Simulation summary

Crystal & Symmetry & Case & Method & Remark & Heat of formation [eV atom⁻¹] \\
\hline
intermetallic YPt$_{2}$Ga$_{2}$ & P4/nmm & - & SevenNet-0 (machine-learned potential) & - & -0.96 \\
Cd$_{4}$MgHgSe$_{4}$Te$_{2}$ & Pmn2$_{1}$ & (2,2) superlattice & HSE06 hybrid DFT & - & -0.72 \\
NbMoWAl & P4/mmm & 2 + 2 superlattice & PET-MAD-S 1.6 (machine-learned potential) & - & -0.02 \\
Hf2V2FeRuNi2 & Pmm2 & 1 + 1 superlattice & r2SCAN meta-GGA & - & -0.21 \\
Hf$_{3}$Zr$_{3}$GeBi$_{2}$ & P3 & (2,2) superlattice & PET-MAD-S 1.6 (machine-learned potential) & - & -0.40 \\
sodium silver cadmium sulfide NaAgCdS$_{2}$ & P3m1 & - & HSE06 hybrid DFT & - & -0.69 \\
W3Sn & Pm-3n & - & DFT (PBEsol) & - & 0.32 \\
tantalum niobium carbide Ta$_{2}$Nb$_{2}$C$_{3}$ & R-3m & (2,2) superlattice & PET-OMat-S (machine-learned potential) & - & -0.63 \\
Rb2SrCaAsP & Pmm2 & 1 + 1 superlattice & SCAN & - & -0.92 \\
erbium bismuth selenide Er$_{2}$BiSe & R-3m & - & DFT (PBEsol) & - & -1.42 \\
magnesium iridium cobalt carbide MgIr$_{2}$CoC & P4/mmm & - & r2SCAN meta-GGA & doubtful & -0.10 \\
NbTaCo3Ag & R3m & - & r2SCAN meta-GGA & - & 0.31 \\
lanthanum tantalum niobium oxide La$_{2}$TaNbO$_{8}$ & Cm & (2,2) superlattice & MACE-MPA-0 (machine-learned potential) & - & -3.33 \\
intermetallic LiMgYAg & Pmm2 & (2,2) superlattice & r2SCAN meta-GGA & - & -0.12 \\
CaRhSiN & P4/nmm & - & HSE06 hybrid DFT & - & -1.15 \\
MgYCuAsP & P3m1 & (1,1) superlattice & vdW-DF2 & - & -0.87 \\
intermetallic AuZn$_{2}$ & Fm-3m & - & r2SCAN meta-GGA & - & -0.16 \\
Ba$_{2}$Sr$_{2}$AgAuO$_{4}$F$_{2}$ & C2/m & (4,4) superlattice & HSE06 hybrid DFT & - & -2.38 \\
nickel aluminum silicide Ni$_{2}$AlSi$_{2}$ & P-3m1 & - & r2SCAN meta-GGA & - & -0.42 \\
intermetallic LuVCo$_{4}$ & F-43m & - & r2SCAN meta-GGA & doubtful & -0.05 \\
intermetallic Ba$_{2}$Au$_{2}$GaSn & P2$_{1}$/c & (2,2) superlattice & r2SCAN meta-GGA & - & -0.68 \\
Ag2InGaO4 & P2/c & 2 + 2 superlattice & r2SCAN meta-GGA & - & -1.34 \\
ZrMnCoPb & F-43m & - & r2SCAN+rVV10 & not the ground state; doubtful: the cells may be in different spin or electronic states, so their differences needn't come from the stated change & 0.01 \\
intermetallic Mo$_{6}$MgCd & Pm-3 & (1,1) superlattice & DFT-LDA & doubtful: it includes the strain energy of another functional's geometry & 0.32 \\
Mg$_{2}$TiVIr$_{2}$Zn$_{2}$ & P-4m2 & (1,1) superlattice & SevenNet-0 (machine-learned potential) & - & -0.35 \\
BaSrGa6Al2 & P4mm & 1 + 1 superlattice & DFT (PBEsol) & - & -0.40 \\
Cr10SnGe & Cmmm & 1 + 1 superlattice & AM05 & doubtful: it includes the strain energy of another functional's geometry & 0.06 \\
strontium platinum tin silicide SrPt$_{2}$SnSi & P4/nmm & - & PET-MAD-S 1.6 (machine-learned potential) & - & -0.93 \\
RbScSeS & Pm & 1 + 1 superlattice & revTPSS & doubtful: it includes the strain energy of another functional's geometry & -1.73 \\
gallium bismuth selenide GaBiSe & C2/m & - & DFT-LDA & doubtful: it includes the strain energy of another functional's geometry & -0.28 \\
lanthanum nickel tin germanide LaNiSnGe & Cmcm & - & DFT-LDA & doubtful: it includes the strain energy of another functional's geometry & -0.76 \\
barium iron ruthenium oxide Ba$_{2}$FeRuO$_{6}$ & Fm-3m & - & DFT (PBEsol) & - & -1.99 \\